{"compound": "Ni2Pd2CoFe5", "space_group": "P4/mmm", "system": "+2% biaxial strain in the (001) plane", "method": "HSE06", "remark": "doubtful: it relaxed to a cell whose proportions differ from the given one's by over 8%", "density of states N(E) averaged over approximately EF ± 0.2 eV [states/eV per atom]": 0.288, "electron spin polarization in an energy window around EF [%]": -23.00, "max. atomic spin moment ms [Bohr magnetons]": 3.604, "energy relative to the unstrained structure [meV/atom]": 6.480, "average in-plane stress (tensile positive) [GPa]": 1.318}
{"compound": "BaSrSnS4", "space_group": "P21/m", "method": "HSE06", "⟨d⟩ from the Sn site to its 4 NNs [Å]": 2.374}
{"compound": "Cd5Se4Te", "space_group": "I4/mmm", "method": "MACE-MPA-0 (machine-learned potential)", "wavenumber of the lowest-lying optical phonon at the Brillouin zone centre (negative if imaginary) [1/cm]": 24.80}
{"compound": "Ba2ScBiPb2O9", "space_group": "Cmmm", "method": "r²SCAN", "cell volume per atom [Å³/atom]": 15.0}
{"compound": "AlAuNb", "space_group": "P6_3/mmc", "method": "AM05", "density of states N(E) averaged over approximately EF ± 0.2 eV [states/eV per atom]": 0.675}
{"compound": "Al2Ga2NAs3", "space_group": "P-4m2", "system": "+0.75% biaxial strain in the (001) plane", "method": "vdW-DF", "calculated band gap Eg [eV]": 0.67}
{"compound": "AlIn3N2As2", "space_group": "Cm", "method": "r²SCAN", "enthalpy of formation [eV atom⁻¹]": -0.18}
{"compound": "Al2Mg2O5", "space_group": "P6_3/mmc", "method": "SCAN", "average electron effective mass [m_0]": 0.36}
{"compound": "PdCo2Fe2Ni2", "space_group": "Cm", "system": "R3m order with 25% unlike pairs", "method": "EAM (force field)", "relative energy taking the Pm atomic ordering with 46% unlike-species pairs as zero [meV/atom]": 18.83}
{"compound": "AlPGeS", "space_group": "P3m1", "method": "HSE06+D3", "c33 [GPa]": 24.33, "c44 [GPa]": 5.15, "isotropic Poisson ratio (VRH)": 0.246}
{"compound": "AlPt8", "space_group": "I4/mmm", "system": "-3% uniaxial strain along [001]", "method": "r²SCAN", "density of states N(E) averaged over approximately EF ± 0.2 eV [states/eV per atom]": 0.869, "energy relative to the unstrained structure [meV/atom]": 5.509, "uniaxial stress (tension positive) [GPa]": -3.717}
{"compound": "hexagonal zirconium ruthenium phosphide", "method": "PBEsol", "remark": "doubtful: the average over energy may be far from the value at the Fermi level itself, and can even change the other way", "density of states N(E) averaged over approximately EF ± 0.2 eV [states/eV per atom]": 0.634}
{"compound": "C18H10F2N2", "space_group": "P21/c", "method": "HSE06+D3", "remark": "doubtful: two programs disagree under rVV10", "lattice constant c [Å]": 7.841}
{"compound": "Pb4MgS5", "space_group": "R-3m", "method": "r²SCAN", "average electron effective mass [m_0]": 0.28}
{"compound": "Cr8TiTaHf2", "space_group": "P-4m2", "method": "MACE-MPA-0 (machine-learned potential)", "Hill shear modulus [GPa]": 60.80, "Young's modulus (Voigt–Reuss–Hill average) [GPa]": 164.8, "c11 [GPa]": 280.9, "c12 [GPa]": 130.0, "c13 [GPa]": 160.6, "c33 [GPa]": 248.2}
{"compound": "Ta2InYO8", "space_group": "P2", "method": "r²SCAN", "cell volume per atom [Å³/atom]": 12.5}
{"compound": "C18H8B2N4O4", "space_group": "P-1", "system": "at 1 GPa", "method": "LDA", "remark": "doubtful", "hole effective mass (harmonic mean over directions) [m_0]": 0.968}
{"compound": "Sn2CdNa6", "space_group": "C2/m", "system": "-3% biaxial strain in the (100) plane", "method": "LAK", "density of states N(E) averaged over approximately EF ± 0.2 eV [states/eV per atom]": 0.114}
{"compound": "C26H18Se2", "space_group": "P-1", "system": "at 0.5 GPa", "method": "rVV10", "remark": "doubtful: the cell isn't fully relaxed; without LO-TO splitting", "highest-frequency Γ mode without LO–TO splitting [1/cm]": 3139}
{"compound": "ZnBa3As2O", "space_group": "P4/mmm", "method": "HSE06", "calculated minimum direct band gap [eV]": 1.116}
{"compound": "Zr6CN4O", "space_group": "C2", "method": "PET-OMat-S (machine-learned potential)", "cell volume per atom [Å³/atom]": 12.3}
{"compound": "Sn3SSe2Te3", "space_group": "P3m1", "method": "rev-vdW-DF2", "cell volume per atom [Å³/atom]": 28.1}
{"compound": "Cu4Au", "space_group": "I4/mmm", "method": "HSE12s", "calculated band gap Eg [eV]": 0.00}
{"compound": "Zn2MgCa3N2P2", "space_group": "Pm", "method": "PBEsol", "cell volume per atom [Å³/atom]": 17.2}